Calculated properties

Sr2MgIn3Al4 intermetallic [P-4m2, No. 115], Cd incorporated on the Al sublattice (Cd_Al) (site 1 of 3), 1 in 16
functional: rVV10
remark: doubtful: it includes the strain energy of another functional's geometry
substitution energy: -0.24 eV

Ba3ZrRu2O9 [P63/mmc]
functional: r²SCAN+rVV10
DOS within ~0.4 eV of EF: 0.459 states/eV per atom

barium indium oxide BaIn2O4 [Fd-3m, No. 227], neutral native O interstitial (O_i), 28-atom cell, from the pure elements
functional: r²SCAN
defect formation enthalpy ΔHf: 0.45 eV

Fe3Ni8 intermetallic [C2/m, No. 12], (110) surface plane, 9.5 Å film
functional: HSE06
remark: doubtful: the cells may be in different spin or electronic states, so their differences needn't come from the stated change
magnetic moment: 1.46 μ_B/atom

Cr12IrRh3 intermetallic [Fm-3, No. 202]
functional: r²SCAN
D_calc: 9.652 g/cm3
average nearest-neighbor distance: 2.361 Å
a-axis lattice constant: 9.182 Å
average bond length from Ir to its 12 closest atoms: 2.570 Å
average bond length from Rh to its 12 closest atoms: 2.565 Å

TaW2Mo intermetallic [Fm-3m, No. 225], neutral W vacancy (V_W), 32-atom cell
functional: r²SCAN
average outward displacement of the defect's nearest neighbors: -0.049 Å
largest displacement magnitude among host-lattice atoms: 0.107 Å

Si7C(100) surface [I-42m, No. 121], 7.8 Å film
functional: MACE-MPA-0 (machine-learned potential)
surface energy: 1.36 J/m²

BiTeO3I [P21/c, No. 14], Sn incorporated on the Bi sublattice (Sn_Bi), 1 in 4
functional: PBEsol
remark: doubtful: it includes the strain energy of another functional's geometry
substitution energy: 0.87 eV